Q: What does PBEsol give for a neutral Sr vacancy (next to 4 Cu and 10 Sn) in Sr3Cu2Sn7 (P2/m) (24-atom cell, from the pure elements)?
A: The defect formation enthalpy ΔH_f is 2.89 eV.

Task: estimate the PBEsol result for a neutral Se-on-Te antisite (next to 3 Cd and 1 Zn) in monoclinic ZnCd3SeTe3 (Pm, monoclinic) (32-atom cell, chemical potentials of the pure elements).
Answer: defect formation enthalpy ΔH_f -0.32 eV

Q: What does HSE06 give for a neutral Se vacancy (next to 1 Al and 2 In) in tetragonal AlIn4AgSe8 (P-42m, tetragonal) (28-atom cell, chemical potentials of the pure elements) (remark: doubtful: it includes the strain energy of another functional's geometry)?
A: The defect formation enthalpy ΔH_f is 2.36 eV.

Q: What does PET-OMat-S (machine-learned potential) give for a neutral P vacancy in tetragonal Pt3CaP (I4mm, tetragonal) (25-atom cell, chemical potentials of the pure elements)?
A: The defect formation enthalpy ΔH_f is 2.62 eV.